Calculated properties

According to HSE, In vacancy with 3 added H atoms near the amorphous Al<sub>2</sub>O<sub>3</sub>/amorphous In<sub>3</sub>GaZn<sub>2</sub>O<sub>8</sub> interface (2.3 Å deep in a-In<sub>3</sub>GaZn<sub>2</sub>O<sub>8</sub>, measured from interface 1) (remark: one site in one model; this method missed its lab check) has a transition level above valence band of amorphous In3GaZn2O8 (+2/0) of 1.17 eV.

According to HISS, an O vacancy with added S near the interface of amorphous HfO2 on amorphous In3GaZn2O8 (0.1 Å into the amorphous HfO2 from interface 1) (remark: one site in one model; a metastable level in HSE06; the same calculation in HSE06 missed its lab check) has a transition level above valence band of amorphous In3GaZn2O8 (+1/0) of 1.31 eV.